## Al₀.₃₁₂₅Ga₀.₆₈₇₅As₀.₈₁₂₅P₀.₁₈₇₅/AlAs heterojunction, pseudomorphic on GaAs(110)
HSE06 + spin-orbit coupling results
electron barrier from the first layer into the second: -0.199 eV
hole barrier from the first layer into the second: 0.331 eV
calculated first layer's gap: 1.84 eV
calculated second layer's gap: 1.97 eV

## ZnO/MgZnO (Mg fraction 0.25) heterojunction, pseudomorphic on GaN(0001)
HSE06 + spin-orbit coupling results
electron barrier from the first layer into the second: 0.338 eV
calculated first layer's gap: 2.46 eV
calculated second layer's gap: 3.02 eV

## LaScO₃/LaYO₃ heterojunction, pseudomorphic on Ba₀.₅Pb₀.₅Zr₀.₂₅Sn₀.₇₅O₃(001)
a dielectric-dependent hybrid + spin-orbit coupling results
remark: this method failed a lab check: barrier for electrons
electron barrier from the first layer into the second: 0.647 eV

## In0.1875Al0.375Ga0.4375As/In0.25Ga0.75As0.8125P0.1875 on GaAs(001)
HSE06 + spin-orbit coupling results
electron barrier from the first layer into the second: -0.302 eV
hole barrier from the first layer into the second: -0.133 eV
calculated first layer's gap: 1.60 eV
calculated second layer's gap: 1.17 eV